Computed values

Formula; System; Theory; Remark; Initial-state Zn 1s binding-energy shift (relative to its element's mean in the defect-free film) [eV]; Initial-state Zn 1s binding-energy shift (relative to the same atom without the defect) [eV]
low-density non-crystalline InGaZnO₄ (mass density 4.75 g/cm³); "Zn atom (neighbours O at 1.81, 1.86 and 2.03 Å; nearest metal In at 3.13 Å; 2.93 Å from the defect) at an O vacancy (charge +2; the missing O was bonded to 2 In, 1 Ga and 1 Zn; nearest metals Ga at 2.1 Å, In at 2.2 Å, In at 2.7 Å, Zn at 2.9 Å and Ga at 3.1 Å)"; r²SCAN; "not checked against measurements; a learned potential made the glass; includes a lasting rearrangement of the glass; without the cell's charged background, about 0.2 eV higher per unit of positive charge; with the core hole its sign may differ"; 0.93; 0.86
a-In–Ga–Zn–O with cation ratio In:Ga:Zn = 1:1:4; "Zn atom (bonded to 4 O; 3.31 Å from the defect) at an O vacancy holding one H (charge -1; as H on metal; the missing O was bonded to 1 Ga and 2 Zn; nearest metals Zn at 1.6 Å, Zn at 1.7 Å, Zn at 2.1 Å, Zn at 2.2 Å and Zn at 3.3 Å)"; r²SCAN; "not checked against measurements; a learned potential made the glass; it may ionize in a larger cell; metals trap two of the electrons, and in HSE06 such forms are almost never as stable as charge +1; includes a lasting rearrangement of the glass; without the cell's charged background, about 0.2 eV higher per unit of positive charge; with the core hole its sign may differ"; -0.01; -0.22